PET-MAD-S 1.6 (machine-learned potential) run on Sr3Zn2P4 [C2/m, monoclinic] finished: ΔHf = -1.0 eV atom⁻¹
DFT-PBEsol run on Ta2Co3Cu [R-3m, rhombohedral] finished: ΔHf = -0.2 eV atom⁻¹
DFT (r2SCAN) run on VWTi2C4 [R-3m, rhombohedral] finished: ΔHf = -0.7 eV atom⁻¹
DFT-PBEsol run on Ba2LaCoO6 [Fm-3m] finished: ΔHf = -2.4 eV atom⁻¹